DFT results

* Sc2InGaO6 [P-6m2, hexagonal]: MACE-MPA-0 (machine-learned potential) (remark: without LO-TO splitting) maximum zone-center phonon frequency (no LO-TO splitting) 673 1/cm
* WMo2 [P-3m1, trigonal], under biaxial strain of -0.5% in the (0001) plane: DFT-PBEsol (remark: without LO-TO splitting) maximum zone-center phonon frequency (no LO-TO splitting) 245 1/cm
* NaReO4 [I41/amd]: MACE-MPA-0 (machine-learned potential) (remark: without LO-TO splitting) maximum zone-center phonon frequency (no LO-TO splitting) 971 1/cm
* GaAl [R-3m, rhombohedral], under biaxial strain of -2% in the (0001) plane: DFT-PBEsol (remark: doubtful: the k-mesh, or the interpolation on it, may be too coarse; without LO-TO splitting) maximum zone-center phonon frequency (no LO-TO splitting) 233 1/cm